Simulation summary

According to SevenNet-l3i5+D3(BJ) (machine-learned potential), RbAlHf2S6 in No. 123 has an elastic constant C44 of 17.61 GPa, a highest zone-centre vibration of the computed cell of 429.3 cm⁻¹, a Poisson's ratio (Hill average) of 0.296, a longitudinal speed of sound in a polycrystal of 4.998 km/s, a transverse speed of sound in a polycrystal of 2.688 km/s and an elastic Debye temperature of 306.1 K. According to PBE+D3(BJ), Ga4Se3S in No. 156 has a lattice constant a of 3.740 Å and a lattice constant c of 15.74 Å. At the DFT-PBE level, CsRb3Cl4 in Im-3m (remark: doubtful: it includes the strain energy of another functional's geometry) shows an energy of mixing from RbCl and CsCl in the Pm-3m structure of 6.934 meV/atom. At the PET-OMat-S (machine-learned potential) level, YAl2InN4 in No. 10 shows a volume of 11.1 Å³ per atom. According to DFT-r2SCAN, a Ti_Zr center in ZrNb2CN2 in No. 12 (1 in 5) has a substitution energy of 0.09 eV. At the vdW-DF level, an In_Al center (site 1 of 2) in D022 VAl3 (1 in 27) shows a density of states within about 0.4 eV of the Fermi level of 0.263 states/eV per atom. According to DFT-PBE, the (100) surface plane of CaSc2CO2 in No. 139 (5.9 Å film) has a surface energy of 1.19 J/m². At the DFT-PBE level, MgZnW2O8 in P2 shows a lattice constant a of 4.738 Å, a lattice constant b of 5.785 Å and a lattice constant c of 4.967 Å. At the DFT (LDA) level, a neutral S vacancy (next to 3 Mo) in WMoS4 in P-6m2 (under +2.25% of biaxial strain in the (0001) plane, 24-atom cell, from the pure elements) (remark: doubtful: it includes the strain energy of another functional's geometry) shows a formation energy of 3.64 eV. According to DFT-PBEsol, Y3Se2S in Immm has a volume of 22.2 Å³ per atom. At the DFT-PBEsol level, the (10-11) surface plane of Fe4Co in No. 166 (4.2 Å film) (remark: doubtful) shows a mean distance to the nearest neighbour of 2.076 Å, a distance between the film's outermost nuclei of 2.735 Å and a shortest distance between two atoms of 2.014 Å. According to DFT-r2SCAN, the (010) surface plane of PdNiSi2 in No. 26 (11.7 Å film) has a density of states within about 0.2 eV of the Fermi level of 0.441 states/eV per atom. At the SevenNet-l3i5 (machine-learned potential) level, K2TaNbO6 in Fm-3m shows a volume of 13.2 Å³ per atom. According to HSE06@PBE, Na2BrF in No. 123 has a calculated smallest direct gap of 6.130 eV. At the rVV10 level, TiMoSi4 in No. 22 (remark: doubtful: it includes the strain energy of another functional's geometry) shows a formation energy of -0.36 eV per atom. At the PET-OMat-S (machine-learned potential) level, the (110) surface plane of cristobalite-like GeSe2 in No. 122 (14.3 Å film) shows a surface energy of 0.39 J/m².